First-principles data

When TiZrC [P3m1] is calculated with DFT-PBEsol, the volume per atom is 15 Å^3/atom.

When Mg2Cd [C2/c] is calculated with DFT-PBEsol, the volume per atom is 21 Å^3/atom.